Computed values

amorphous mixed oxide of indium, gallium and zinc in the atomic proportions 1:4:1, Ga atom (neighbours O at 1.91, 1.92, 1.94, 1.99, 2.11 and 2.26 Å; nearest metal Ga at 3.08 Å; 4.85 Å from the defect) at an O vacancy (charge +1; the missing O was bonded to 1 In, 2 Ga and 1 Zn; nearest metals Ga at 1.7 Å, Zn at 2.0 Å, Ga at 2.3 Å, In at 2.4 Å and Ga at 3.5 Å)
functional: HSE06 on r²SCAN geometries
remark: not checked against measurements; a learned potential made the glass; this method's Ga and In couplings were 30 to 70% too small in two measured radicals; the isotropic part lacks core polarization; this form is never the stable one in HSE06
isotropic ⁶⁹Ga hyperfine coupling: 37.6 MHz
principal ⁶⁹Ga hyperfine value (smallest in size): 36.0 MHz
principal ⁶⁹Ga hyperfine value (middle in size): 36.3 MHz
principal ⁶⁹Ga hyperfine value (largest in size): 40.3 MHz

amorphous mixed oxide of indium, gallium and zinc in the atomic proportions 3:1:2, Ga atom (neighbours O at 1.81, 1.83, 1.86 and 1.94 Å; nearest metal In at 2.98 Å; 5.4 Å from the defect) at an O vacancy holding one H (charge 0; as H on metal; the missing O was bonded to 3 In; nearest metals In at 2.0 Å, In at 2.2 Å, In at 2.4 Å, Zn at 3.4 Å and Zn at 3.5 Å)
functional: LAK on r²SCAN geometries
remark: not checked against measurements; a learned potential made the glass; it may ionize in a larger cell; the isotropic part lacks core polarization; this form is never the stable one in HSE06
isotropic ⁶⁹Ga hyperfine coupling: 115 MHz
principal ⁶⁹Ga hyperfine value (smallest in size): 111 MHz
principal ⁶⁹Ga hyperfine value (middle in size): 112 MHz
principal ⁶⁹Ga hyperfine value (largest in size): 123 MHz